Q: What does PBEsol on HSE06 geometries give for Ag on Zn's site next to F on O's site in wurtzite ZnO [P63mc] (charge +1, spin 1/2, about Cs symmetry)?
A: The spin population summed over all Ag atoms is 0.33 electrons, the spin population summed over all F atoms is 0.00 electrons, the spin population summed over all O atoms is 0.59 electrons and the spin population summed over all Zn atoms is 0.08 electrons.